At the r2SCAN+rVV10 and r2SCAN level, BaAu2GeSe2S2 (C2) shows a stiffness coefficient c46 of -3.9 GPa.